First-principles data

tetragonal Li-Mg-In compound LiMgIn₅ (P4/mmm) was studied in DFT-r2SCAN, where its width of the photon-energy range with indefinite permittivity equals 0.00 eV, its chroma C* equals 2, its CIE L* equals 92, its color coordinate a* equals 1, its CIELAB yellow-blue coordinate b* equals -1 and its smallest principal plasma frequency ħω_p equals 7.43 eV.
orthorhombic BaIn₂Te (barium indium telluride) (Cmcm) was studied in r2SCAN+rVV10, where its width of the photon-energy range with indefinite permittivity equals 0.61 eV, its chroma C* equals 14, its CIE L* equals 80, its color coordinate a* equals -2, its CIELAB yellow-blue coordinate b* equals 14 and its smallest principal plasma frequency ħω_p equals 2.40 eV.